DFT results

ZrGe2O6 (space group C222) was studied in rigid-ion Morse (force field) (remark: without LO-TO splitting), where its ω_max(Γ) equals 1058 cm-1.
BiPb2SbO6 (space group P4/mmm, tetragonal) (pressurized to 4 GPa) was studied in MACE-MPA-0 (machine-learned potential), where its atomic volume equals 15.4 Å3/atom.
Pb3Hf2TiO9 (space group P4/mmm, tetragonal) was studied in DFT (PBE) (remark: doubtful), where its directionally averaged hole effective mass (harmonic mean) equals 0.475 m₀.
Ga2Te5 (space group I4/m, tetragonal) was studied in rev-vdW-DF2, where its directionally averaged hole effective mass (harmonic mean) equals 0.322 m₀.
Within MACE-MPA-0 (machine-learned potential), TaZrSi2 (space group Pmc21, orthorhombic) is found to have an E_f of -0.67 eV per atom.
Within HSE06@PBE, InGaAl4N6 (space group P3m1, trigonal) (+1.5% equibiaxial strain in (0001)) is found to have a calculated Eg (direct) of 2.691 eV.
LaTaO4 (space group I-4m2, tetragonal) was studied in r2SCAN meta-GGA (remark: doubtful: it includes the strain energy of another functional's geometry), where its E_f equals -3.40 eV per atom.
Within r2SCAN meta-GGA, LiMgPdAu (space group F-43m, cubic) is found to have an E_f of -0.51 eV per atom.